triclinic Pd₄Zr₂HfAs₄ (P1), neutral Pd-on-Zr antisite (Pd_{Zr}) (5-fold site), 33 atoms per supercell, pure elements as reference / optB88-vdW (remark: doubtful: it includes the strain energy of another functional's geometry) / E_form: 2.71 eV